First-principles data

Crystal & Space group & Method & Largest atomic magnetic moment [μB] & Js [T] & Unsigned degree of spin polarisation at EF [%] & Ferromagnetic stabilization energy relative to the lowest competing magnetic order [meV per magnetic atom] \\
\hline
AsMn2Pd4 & I4/mmm & r2SCAN & 4.11 & 0.00 & 0.0 & -160 \\